Simulation summary

When a neutral V_In center in In2BaP2 [P63/mmc, no. 194] (indium-rich environment) is calculated with r²SCAN, the formation energy is 2.82 eV.

When a neutral V_Ge center in MgNa2GeO4 [I-4, no. 82] (germanium-rich environment) is calculated with r²SCAN, the formation energy is 10.66 eV.

We ran r²SCAN+rVV10 on a neutral V_I center in InBa2I [Cmcm, no. 63] (iodine-rich environment) and found that its formation energy is 3.55 eV.

When a neutral V_As center in cobalt arsenic sulfide [P213, no. 198] (arsenic-rich environment) is calculated with r²SCAN, the formation energy is 3.15 eV.

We ran r²SCAN on a neutral V_O center in melilite-type dibarium magnesium disilicate (oxygen-rich environment) and found that its formation energy is 5.98 eV.

We ran r²SCAN on a neutral Ge vacancy in Ge5Te6 [R-3m] (Ge-rich) and found that its formation energy is 0.45 eV.

We ran r²SCAN on a neutral V_O center in In2Zn4O7 [P63/mmc, no. 194] (oxygen-rich environment) and found that its formation energy is 1.20 eV.

We ran r²SCAN+rVV10 on a neutral V_O center in SnPb3O5 [P21, no. 4] (oxygen-rich environment) and found that its formation energy is 2.36 eV.

We ran r²SCAN+rVV10 on a neutral Ga vacancy in Tl2InGaTe4 [I-42m] (Ga-rich) and found that its formation energy is 2.67 eV.

We ran r²SCAN+rVV10 on a neutral V_Cd center in ordered CdTe0.5Se0.5 [P-4m2, no. 115] (cadmium-rich environment) and found that its formation energy is 2.93 eV.

We ran r²SCAN on a neutral Ga vacancy in Ti3VGa2N2 [P3m1] (Ga-rich) and found that its formation energy is 2.47 eV.

We ran r²SCAN on a neutral Te vacancy in Y5CuTe4 [I4/m] (Te-rich) and found that its formation energy is 4.13 eV.